Calculated properties

We ran r2SCAN meta-GGA on Ca1 O6 Sc2 Zr1 (space group R-3, rhombohedral) and found that its formation energy from the elements is -3.65 eV/atom.

We ran DFT (PBEsol) on Cu1 In3 P2 Se2 (space group P-4m2, tetragonal) and found that its formation energy from the elements is -0.30 eV/atom.

When Zn3PBrI2 (space group Pm) is calculated with MACE-MPA-0+D3(BJ) (machine-learned potential), the minimum optical phonon frequency ω_min at the Γ point (imaginary modes negative) is 41.80 cm^-1.

When I1 Mg1 O6 Tl1 (space group P312, trigonal) is calculated with r2SCAN+rVV10, the mean atomic volume is 12.0 Å^3/atom.

We ran DFT (PBEsol) on Be1 Ge1 Hg1 S4 (space group I-4, tetragonal) and found that its mean atomic volume is 20.4 Å^3/atom.

We ran AM05 on Al1 C1 V2 (space group R-3m, rhombohedral) and found that its mean atomic volume is 11.9 Å^3/atom.

We ran HSE06 hybrid DFT on Cl6 Li1 Na2 Rh1 (space group R3, rhombohedral) (remark: without LO-TO splitting) and found that its highest phonon wavenumber at q = 0 (without LO–TO splitting) is 329 cm^-1.

We ran DFT (PBEsol) on WC-type TaC (space group P-6m2) and found that its minimum optical phonon frequency ω_min at the Γ point (imaginary modes negative) is 505.3 cm^-1.

We ran SOGGA on Au2 Eu1 P2 Sr1 (space group Imm2, orthorhombic) and found that its total magnetic moment per atom is 1.17 μB per atom.

When Li1 S2 Sb1 (space group Pnma, orthorhombic) is calculated with r2SCAN+D3(BJ)-ATM, the CBM effective mass is 0.42 m_0.

We ran PET-MAD-S 1.6 (machine-learned potential) on N2 Ta1 Zn1 (space group I4_1/amd, tetragonal) and found that its second-order elastic constant C44 is 110.8 GPa, its ν_VRH is 0.280, its longitudinal sound velocity vl (polycrystalline) is 6.442 km/s, its shear sound speed (polycrystalline) is 3.564 km/s and its θD from the mean sound velocity is 546.2 K.

When Mg1 Rh4 Zn3 Zr4 (space group I4mm, tetragonal) is calculated with DFT (PBEsol), the longitudinal sound velocity vl (polycrystalline) is 5.083 km/s, the shear sound speed (polycrystalline) is 2.665 km/s and the θD from the mean sound velocity is 349.9 K.

We ran r2SCAN meta-GGA on Pb1 S2 Sn1 (space group R-3m, rhombohedral) (under biaxial strain of +1.5% in the (0001) plane, other dimensions fixed) and found that its mean nearest-neighbour (NN) spacing is 2.962 angstrom, its d_min(Sn–first shell) is 2.947 angstrom and its distance from tin to the furthest atom in its first coordination sphere is 2.947 angstrom.

We ran rSCAN on Al2 Ba1 S4 (space group I422, tetragonal) (remark: doubtful: it includes the strain energy of another functional's geometry) and found that its formation energy from the elements is -1.74 eV/atom.

When As1 Cs2 Li4 Sb1 (space group Pmm2, orthorhombic) is calculated with DFT (PBEsol), the Voigt–Reuss–Hill shear modulus is 10.68 GPa, the modulus of elasticity (Hill average) is 26.76 GPa, the ν_VRH is 0.253, the longitudinal sound velocity vl (polycrystalline) is 3.015 km/s and the shear sound speed (polycrystalline) is 1.733 km/s.

When CuAl3As2Te2 (space group P-4m2) (on the lattice of CuGa3As2Te2) is calculated with HSE06 hybrid DFT, the computed Eg (direct) is 1.598 eV.

When Cl6 P1 Rb1 (space group C2/m, monoclinic) is calculated with PET-MAD-S 1.6 (machine-learned potential), the minimum optical phonon frequency ω_min at the Γ point (imaginary modes negative) is 36.49 cm^-1.

We ran r2SCAN meta-GGA on černýite (Cu2CdSnS4) and found that its formation energy from the elements is -0.55 eV/atom.

We ran DFT (PBEsol) on C1 Ge3 Ta8 (space group P422, tetragonal) and found that its electronic density of states near the Fermi level (within about 0.4 eV) is 0.502 states/eV per atom, its Voigt–Reuss–Hill shear modulus is 104.2 GPa, its modulus of elasticity (Hill average) is 270.8 GPa, its second-order elastic constant C11 is 366.2 GPa, its second-order elastic constant C12 is 154.3 GPa and its second-order elastic constant C13 is 173.2 GPa.

When Ga2Al2TeS3Se2 (space group P1) is calculated with MACE-MPA-0 (machine-learned potential), the formation energy from the elements is -0.71 eV/atom.

When In1 S3 Si1 (space group P-31m, trigonal) ((0001) plane strained biaxially by +1%) is calculated with vdW-DF3-opt2, the mean atomic volume is 22.0 Å^3/atom.

When CaCuB (space group P-6m2) is calculated with DFT-LDA, the electronic density of states near the Fermi level (within about 0.2 eV) is 0.731 states/eV per atom.

We ran r2SCAN meta-GGA on Ag2 Pt3 Zn1 (space group P4/mmm, tetragonal) and found that its mean atomic volume is 15.5 Å^3/atom.

We ran GW (G₀W₀@PBEsol) on Mg5 S1 Se1 Te3 (space group R3m, rhombohedral) (+1.6% strain along [0001], no Poisson relaxation) and found that its computed Eg (direct) is 2.709 eV.

When Cu2 Ge1 Mg1 Se1 Te3 (space group Cm, monoclinic) (constrained to the MgCu2SiTe3Se lattice) is calculated with PET-OMat-S (machine-learned potential) (remark: without LO-TO splitting), the highest phonon wavenumber at q = 0 (without LO–TO splitting) is 275 cm^-1.

When m-HfO2 (under 4 GPa) is calculated with HSE06 hybrid DFT, the computed band gap is 5.73 eV. When HfO2 (monoclinic, P21/c) at ambient pressure is measured, the band gap is 5.7 eV.

When CdScSe2 (space group R-3m) is calculated with r2SCAN meta-GGA, the mean atomic volume is 22.9 Å^3/atom.

We ran HSE06+D3(BJ) on Ga1 In1 S2 (space group R3m, rhombohedral) (constrained to the InGaSe2 lattice) and found that its minimum optical phonon frequency ω_min at the Γ point (imaginary modes negative) is 16.34 cm^-1.

When Mg1 Se3 Ti1 (space group R-3, rhombohedral) is calculated with MS-PBEl, the mean atomic volume is 22.7 Å^3/atom.

When Al1 As1 B3 N3 (space group Cm, monoclinic) is calculated with DFT (PBEsol), the electronic density of states near the Fermi level (within about 0.2 eV) is 0.176 states/eV per atom.

When Mg1 Ni4 Sc1 (space group F-43m, cubic) is calculated with DFT-LDA, the electronic density of states near the Fermi level (within about 0.2 eV) is 0.780 states/eV per atom.

We ran r2SCAN meta-GGA on Cu2 K1 Sb1 Se4 (space group I-42m, tetragonal) and found that its mean atomic volume is 26.4 Å^3/atom.